First-principles data

monoclinic AgSn$_{2}$Bi$_{3}$ in Cc, No. 9 was studied in DFT-LDA (remark: doubtful: it includes the strain energy of another functional's geometry), where its ΔE$_{f}$ equals 0.2 eV per atom.